Calculated properties

1. Al3GaIn2Sb6 (No. 25), neutral V_Al (site 2 of 2), relative to the pure elements, supercell of 48 atoms: r²SCAN (remark: doubtful) formation energy 2.70 eV
2. AuRh4La2As3 (No. 115), neutral La_Rh (site 2 of 3), relative to the pure elements, supercell of 30 atoms: r²SCAN formation energy 1.00 eV
3. Fe2Ge3 (No. 116), neutral C_i, 40-atom cell, Ge-rich growth conditions: r2SCAN+rVV10 (remark: doubtful: it includes the strain energy of another functional's geometry) formation energy 2.65 eV
4. Nb7TaN5 (No. 38), neutral V_Nb (site 3 of 4), relative to the pure elements, supercell of 26 atoms: optPBE-vdW (remark: doubtful: it includes the strain energy of another functional's geometry) formation energy 1.75 eV
5. Sn3Ni2 (No. 194), neutral V_Ni, 30-atom cell, Sn-rich growth conditions: r²SCAN formation energy 0.63 eV
6. RhLiNa2H6 (No. 164), neutral Li_i, relative to the pure elements, supercell of 60 atoms: r²SCAN formation energy 0.47 eV
7. ordered Al0.75Ga0.25N (No. 156), neutral V_N (site 4 of 4), relative to the pure elements, supercell of 32 atoms: PBEsol formation energy 5.77 eV
8. MoWSeTe3 (No. 25), neutral V_W (next to 2 Se and 4 Te), relative to the pure elements, supercell of 24 atoms: PET-MAD-S 1.6 (machine-learned potential) (remark: doubtful: it includes the strain energy of another functional's geometry) formation energy 2.67 eV
9. Sn3Si5C2Ge6 (No. 1), neutral H_i, relative to the pure elements, supercell of 32 atoms: rMS-RPBEl (remark: doubtful: it includes the strain energy of another functional's geometry) formation energy -0.78 eV
10. Al5PAs2Sb2 (No. 160), neutral Sb_P, relative to the pure elements, supercell of 70 atoms: r²SCAN formation energy 0.69 eV
11. La2Cu3Ge (Fmmm), neutral Ge-on-Cu antisite (site 2 of 2), 36-atom cell, from the pure elements: r²SCAN formation energy -1.33 eV
12. W2TaN3 (No. 156), neutral V_W (site 3 of 4), relative to the pure elements, supercell of 48 atoms: OFR2 (remark: doubtful: it includes the strain energy of another functional's geometry) formation energy 0.86 eV
13. Co6AgCu (C2/m), neutral Ag vacancy, 32-atom cell, from the pure elements: r²SCAN (remark: doubtful: it includes the strain energy of another functional's geometry) formation energy 0.13 eV
14. Ba5Rh2Au (Fmmm), neutral Rh interstitial, 32-atom cell, from the pure elements: HSE06 (remark: doubtful: it includes the strain energy of another functional's geometry) formation energy 0.32 eV
15. HfY2CaAs4 (No. 10), neutral V_As (next to 2 Ca, 1 Hf and 3 Y), relative to the pure elements, supercell of 32 atoms: MS-B86bl (remark: doubtful: it includes the strain energy of another functional's geometry) formation energy 2.55 eV
16. ZnCaSi (No. 194), neutral V_Ca, relative to the pure elements, supercell of 54 atoms: r2SCAN+D3(BJ) (remark: doubtful) formation energy 3.52 eV
17. Y6Ge3Se2Te (No. 12), neutral V_Ge (site 1 of 2), relative to the pure elements, supercell of 36 atoms: LDA (remark: doubtful: it includes the strain energy of another functional's geometry) formation energy 2.46 eV
18. Al4RhMg2Ge2 (No. 12), neutral V_Ge, relative to the pure elements, supercell of 36 atoms: SCAN (remark: doubtful: it includes the strain energy of another functional's geometry) formation energy 1.72 eV
19. NaH3O2 (No. 61), neutral V_Na, relative to the pure elements, supercell of 48 atoms: rVV10 formation energy 4.66 eV
20. Au2Mg2Ca (No. 123), neutral Au_Ca, relative to the pure elements, supercell of 30 atoms: rMS-RPBEl (remark: doubtful: it includes the strain energy of another functional's geometry) formation energy 2.58 eV
21. NaKS (No. 129), neutral K_Na, relative to the pure elements, supercell of 24 atoms: AM05 (remark: doubtful: it includes the strain energy of another functional's geometry) formation energy 0.45 eV
22. ZnTe2V2O10 (No. 2), neutral Vac_Te, relative to the pure elements, supercell of 30 atoms: r²SCAN formation energy 6.19 eV
23. Sc2Ni3Si (P63/mmc), neutral Sc vacancy, 36-atom cell, from the pure elements: HSE06 (remark: doubtful: it includes the strain energy of another functional's geometry) formation energy 1.89 eV
24. InGa3Al4As8 (Pm), neutral As-on-Ga antisite (site 1 of 3), 32-atom cell, from the pure elements: HSE06 (remark: doubtful: it includes the strain energy of another functional's geometry) formation energy 2.28 eV